Simulation summary

Formula; Space group; expt.; Method; Result
PbTe; P63/mmc; "PbTe (Fm-3m): cohesive energy 465 kJ/mol (heats of formation); PbTe (cubic, Fm-3m): density 8219 kg/m³, or 8.219 g/cm³ (300 K)"; r2SCAN meta-GGA; "density 7.93 g/cm^3; energy above the lowest-energy combination of other phases 13 meV per atom; E_coh 3.04 eV/atom"
InGeSiP; Cc; -; r²SCAN+rVV10; "lowest optical phonon frequency at Γ 70 cm⁻¹; highest Γ-point phonon frequency including LO–TO splitting 458 cm⁻¹; polar coupling factor 1/ε(∞) − 1/ε(0) 0.0091"
Na3SnCl7; Cm; -; r²SCAN+rVV10; mean atomic volume 28.5 A^3/atom
CaYB3O7; Cmm2; -; r2SCAN meta-GGA; mean atomic volume 9.3 A^3/atom